At the DFT (PBEsol) level, the (001) face of tetragonal scandium nickel aluminum silicide Sc₂NiAl₄Si₂ (I4/mmm) (9.3 Å thick film) shows a density of states within about 0.2 eV of the Fermi energy of 0.642 states/eV per atom.

At the DFT (PBEsol) level, a (100)-oriented slab of Ru-Zn compound RuZn₃ (about 7 Å thick, with lithium in place of the outermost zinc) shows a calculated band-gap energy of 0.00 eV.